Calculations on a (0001) film of Li5In4 (about 9 Å thick ({111} on the underlying cubic axes)) with DFT-LDA yield a DOS within ~0.2 eV of EF of 0.280 states/eV per atom.
With PET-OMAD-S (machine-learned potential), we obtain for PtSb2(10-10) surface [P-3m1, no. 164] (film 13.8 angstroms in thickness) a surface energy of 0.8 J/m².
With DFT (PBE), we obtain for ordered TaAs0.5P0.5 [Imm2, no. 44] (biaxial ε∥ = -1% on (001) ≡ {001}_tet) a DOS within ~0.4 eV of EF of 0.198 states/eV per atom.
Calculations on SrLaBi [I4/mmm, no. 139] with PET-MAD-S 1.6 (machine-learned potential) yield a bulk modulus of 34 GPa.